| crystal | symmetry | case | theory | result |
|---|---|---|---|---|
| Ca3CrN3 | Cmcm, #63 | neutral vacant Ca site (site 1 of 2), 28 atoms per supercell | r2SCAN+rVV10 | DOS within ~0.4 eV of E_F 0.185 states/eV per atom; spin polarisation in the vicinity of the Fermi level 48.74 %; M_tot per cell 1.996 μB |
| La2MgY | C2/m, #12 | Sn substituting for Mg, substituted fraction x = 1/8 | r²SCAN | DOS within ~0.4 eV of E_F 1.155 states/eV per atom |
| MoPt2Si3 | Pmc21 | Ni substituting for Pt (10-fold site), 1 in 8 | SCAN+rVV10 | DOS within ~0.4 eV of E_F 0.219 states/eV per atom |
| AgCuNi6Pb11Sn | Pm, #6 | - | LDA | DOS within ~0.4 eV of E_F 0.529 states/eV per atom |
| NbS7SeSn3 | P3m1, #156 | - | HSE06+D3(BJ) | DOS within ~0.4 eV of E_F 0.147 states/eV per atom |
| In2MgSr2 | P4/mbm, #127 | - | r²SCAN | DOS within ~0.4 eV of E_F 0.743 states/eV per atom |
| F5Rb2Ti | P4/mmm, #123 | Ru substituting for Ti, substituted fraction x = 1/4 | r²SCAN | DOS within ~0.4 eV of E_F 0.264 states/eV per atom; spin polarisation in the vicinity of the Fermi level 82.42 %; M_tot per cell 2 μB; maximum atom-resolved spin moment 0.638 μB |
| Co2Ga4Hf3 | P-6, #174 | Sn substituting for Ga (9-fold site), Sn doping level: 25% | HSE | DOS within ~0.4 eV of E_F 0.234 states/eV per atom |